Simulation summary

tetragonal ordered Cd0.6Zn0.4S (I-4m2) by DFT-r2SCAN => median ħω of optical transitions 6.416 eV